{"compound": "PdPo7O16", "space_group": "P1", "method": "r2SCAN", "E_f [eV atom⁻¹]": -0.97}
{"compound": "ZnSc₈Hf₆N₁₅", "space_group": "No. 160", "method": "r2SCAN", "E_f [eV atom⁻¹]": -2.01}